Computed values

## CuAu-type NbIr, (101) face, 4.6 Å thick film
MS-B86bl results
remark: doubtful: the cells may differ in a second way, such as a distortion that only some of them made, so their differences needn't come from the stated change
D(E) averaged from about 0.2 eV below to about 0.2 eV above EF: 0.833 states/eV per atom

## intermetallic Sc2GaSn3 (I41/amd, tetragonal), (001) face, 22.6 Å thick film
r2SCAN+D3(BJ) results
D(E) averaged from about 0.2 eV below to about 0.2 eV above EF: 0.501 states/eV per atom

## iron silicide Fe5Si (P4/mmm, tetragonal)
mBEEF results
D(E) averaged from about 0.2 eV below to about 0.2 eV above EF: 0.516 states/eV per atom
spin polarization around the Fermi energy: -34.58 %
largest local spin magnetic moment μ_spin: 2.699 Bohr magnetons

## intermetallic NbW (P4/nmm, tetragonal), (110) face, 11.2 Å thick film
MS1 results
D(E) averaged from about 0.2 eV below to about 0.2 eV above EF: 1.263 states/eV per atom

## intermetallic TaPd2 (Immm, orthorhombic), (010) face, 3.8 Å thick film
rev-vdW-DF2 results
D(E) averaged from about 0.2 eV below to about 0.2 eV above EF: 1.096 states/eV per atom

## Au2CuZn4 (R-3m), (0001) surface, 20.4 Å film
r2SCAN+SOC results
D(E) averaged from about 0.2 eV below to about 0.2 eV above EF: 0.254 states/eV per atom

## NbPdZn2 (P4/mmm), (110) surface, 4.1 Å film
hybrid DFT (HSE06) results
remark: doubtful
D(E) averaged from about 0.2 eV below to about 0.2 eV above EF: 0.430 states/eV per atom

## TaWCN (P-6m2, hexagonal), (11-20) face, 7.3 Å thick film
r2SCAN+SOC results
D(E) averaged from about 0.2 eV below to about 0.2 eV above EF: 0.493 states/eV per atom

## CaLaRh4In2 (P-6m2)
BEEF-vdW results
D(E) averaged from about 0.2 eV below to about 0.2 eV above EF: 0.555 states/eV per atom

## intermetallic NbRh (P4/mmm, tetragonal)
HSE12s+SOC results
D(E) averaged from about 0.2 eV below to about 0.2 eV above EF: 0.696 states/eV per atom
average vF: 7.083 10⁵ m/s

## SrZn2GeSi (I4mm, tetragonal)
N12 results
D(E) averaged from about 0.2 eV below to about 0.2 eV above EF: 0.234 states/eV per atom

## intermetallic YAuAgIn, (110) thin film, t ≈ 10 Å, outermost Ag atoms replaced with Pd
DFT-PBEsol results
D(E) averaged from about 0.2 eV below to about 0.2 eV above EF: 0.537 states/eV per atom

## niobium selenide NbSe5 (Cmcm, orthorhombic), isolated sheet, 3-layer stack
rVV10 results
D(E) averaged from about 0.2 eV below to about 0.2 eV above EF: 0.392 states/eV per atom

## intermetallic Fe2Co3Ni2 (R3m, rhombohedral)
r2SCAN+rVV10 results
D(E) averaged from about 0.2 eV below to about 0.2 eV above EF: 0.768 states/eV per atom
spin polarization around the Fermi energy: -66.15 %
largest local spin magnetic moment μ_spin: 2.891 Bohr magnetons

## intermetallic Sc5ZrRh6 (Cmmm, orthorhombic), (010) face, 13.5 Å thick film
r2SCAN+rVV10 results
D(E) averaged from about 0.2 eV below to about 0.2 eV above EF: 0.613 states/eV per atom

## intermetallic TiRuAgAl (I-4m2, tetragonal)
DFT (r2SCAN) results
D(E) averaged from about 0.2 eV below to about 0.2 eV above EF: 0.661 states/eV per atom
average vF: 3.560 10⁵ m/s

## Mg6RhBi2 (P-62m), (10-10) surface, 7.0 Å film
DFT-PBEsol results
D(E) averaged from about 0.2 eV below to about 0.2 eV above EF: 0.332 states/eV per atom

## intermetallic Mg2GaAl2 (P2/m, monoclinic), (001) face, 13.8 Å thick film
DFT (r2SCAN) results
D(E) averaged from about 0.2 eV below to about 0.2 eV above EF: 0.492 states/eV per atom

## HfAu2Zn, (110) film, about 9 Å thick, with Zr for the outermost Hf
hybrid DFT (HSE06) results
D(E) averaged from about 0.2 eV below to about 0.2 eV above EF: 0.434 states/eV per atom

## manganese titanium sulfide Mn2TiS4 (C2/m, monoclinic), (110) face, 9.4 Å thick film
hybrid DFT (HSE06) results
D(E) averaged from about 0.2 eV below to about 0.2 eV above EF: 0.198 states/eV per atom
spin polarization around the Fermi energy: 98.78 %
largest local spin magnetic moment μ_spin: 4.104 Bohr magnetons

## BaAuAl2Ge (I4mm), (100) surface, 13.3 Å film
r2SCAN+SOC results
D(E) averaged from about 0.2 eV below to about 0.2 eV above EF: 0.416 states/eV per atom

## Sc2Rh4ZnSn (R-3m), (10-10) surface, 6.4 Å film
vdW-DF results
D(E) averaged from about 0.2 eV below to about 0.2 eV above EF: 0.491 states/eV per atom

## intermetallic PdAu (Pmma, orthorhombic), (100) face, 11.7 Å thick film
DFT-PBEsol results
D(E) averaged from about 0.2 eV below to about 0.2 eV above EF: 0.851 states/eV per atom

## tetragonal Ba2CaReO6, (100) face, 5.9 Å thick film
r2SCAN+SOC results
D(E) averaged from about 0.2 eV below to about 0.2 eV above EF: 0.487 states/eV per atom